First-principles data

[r2SCAN meta-GGA] Hf3NiBe2Al3 [No. 189]: states at the Fermi level = 0.30 per eV per atom